DFT results

According to MN12-SX, CrRuP (space group Pnma) (+2.4% biaxial strain in the (001) plane) has a net spin moment of 0.00 μ_B/atom.

At the DFT-LDA level, ReHfS2Se2 (space group P-3m1) shows a net spin moment of 0.10 μ_B/atom.

At the DFT (PBEsol) level, CuPt-ordered Ga2PAs (space group R3m) (at 0.5 GPa) shows a harmonic mean of the directional hole effective masses of 0.144 m_0.

According to WC, Y4PtAl3 intermetallic (space group Pmm2) ((010) plane strained biaxially by -4.5%) has a DOS within ~0.2 eV of E_F of 0.859 states/eV per atom.

According to hybrid DFT (HSE06), Be2Cd3S3Te2 (space group I-4m2) has a calculated E_g of 1.46 eV.

At the MACE-MPA-0 (machine-learned potential) level, Co4Ga3Ge (space group R3) shows an E_form of -0.25 eV/atom.

At the optB86b-vdW level, CoPtAl2 intermetallic (space group P2_1) shows a net spin moment of 0.13 μ_B/atom.

At the DFT (r2SCAN) level, hafnium tantalum vanadium carbide (Hf2TaV3C4) (space group P-3m1) shows a DOS within ~0.2 eV of E_F of 0.425 states/eV per atom, a spin polarization near the Fermi level of 28.93 % and a highest spin magnetic moment among all atomic sites of 1.079 μB.

According to DFT (PBEsol), Rb2KNF6 (space group Fm-3m) has a low-frequency dielectric constant of 47.7.

At the rev-vdW-DF2 level, NbS (space group P-6m2) shows a DOS within ~0.2 eV of E_F of 0.629 states/eV per atom and a mean Fermi velocity ⟨v_F⟩ of 5.545 10⁵ m/s.

At the DFT (r2SCAN) level, Sc2Al (space group P63/mmc) shows a DOS within ~0.2 eV of E_F of 1.188 states/eV per atom.

According to SCAN, YSc2Pd3 (space group P4/mmm) has a DOS within ~0.2 eV of E_F of 0.586 states/eV per atom.